Fe2Pd3CuC in Fd-3m; DFT-PBE; largest local magnetic moment (spin contribution) 2.790 μB
GaB3N2As2 in P3m1, on the lattice of GaB3N2P2; DFT-PBEsol; electronic density of states near the Fermi level (within about 0.2 eV) 0.061 states/eV per atom
orthorhombic ordered AlTa0.5Nb0.5O4 in Pnc2; MACE-MPA-0 (machine-learned potential); bulk modulus B0 217 GPa
Ta3WS8 in Imm2, +1.2% biaxial strain in the (010) plane; PBE+D3(BJ); lattice parameter a 3.308 angstrom; lattice constant b 23.39 angstrom; c-axis length 5.731 angstrom; volumetric mass density 7.363 g cm⁻³; mean NN distance 2.452 angstrom; shortest S–neighbor distance in the first coordination shell 2.428 angstrom
hexagonal Co2Si (dicobalt silicide) in P-62m, at 5 GPa; DFT-PBE; total magnetic moment per atom 0.54 μB/atom
Pb2TiVO6 in P4/mmm; SevenNet-l3i5 (machine-learned potential); shear modulus (VRH average) 69.43 GPa; polycrystalline Young's modulus (Hill) 182.4 GPa; second-order elastic constant C11 227.8 GPa; second-order elastic constant C12 122.1 GPa; second-order elastic constant C13 127.8 GPa; second-order elastic constant C33 263.6 GPa
SrBeTiPb2 in P4/nmm, +1.5% biaxial strain in the (001) plane, other dimensions held; PET-OMat-S (machine-learned potential); E_strained − E_unstrained 3.842 meV atom⁻¹; average in-plane stress (σxx + σyy)/2 (tensile > 0) 1.569 GPa
diamond cubic Si in Fd-3m; DFT-PBEsol; shear modulus (VRH average) 61.62 GPa; polycrystalline Young's modulus (Hill) 151.6 GPa; second-order elastic constant C11 156.4 GPa; second-order elastic constant C12 62.37 GPa; second-order elastic constant C44 73.83 GPa [expt.: shear modulus = 65 GPa (single crystal, approximate), Young's modulus = 160 GPa (diamond), C11 = 165.7 GPa (single crystal, 298 K, adiabatic), C12 = 63.9 GPa (diamond, 300 K), C44 = 80 GPa (cubic, single crystal, 298 K, adiabatic)]
tetragonal Cu2GaN2I in I-4m2, on the lattice of Cu2AlN2I; DFT-PBE; electronic density of states near the Fermi level (within about 0.2 eV) 0.438 states/eV per atom
trigonal ScAl4BN6 in P3m1, on the lattice of YAl4BN6; GLLB-SC; computed direct gap Eg,dir 4.575 eV
tetragonal tantalum niobium vanadium nitride (TaNb4VN6) in P4/mmm, at 10 GPa; TPSS; electronic density of states near the Fermi level (within about 0.4 eV) 0.479 states/eV per atom; spin polarisation near the Fermi level 7.50 %; largest local magnetic moment (spin contribution) 1.029 μB
orthorhombic hafnium tin oxide (HfSnO4) in Cmmm; DFT-PBEsol; lattice parameter a 6.774 angstrom; lattice constant b 6.825 angstrom; c-axis length 3.195 angstrom; volumetric mass density 8.122 g cm⁻³; mean NN distance 2.073 angstrom; shortest Sn–neighbor distance in the first coordination shell 2.073 angstrom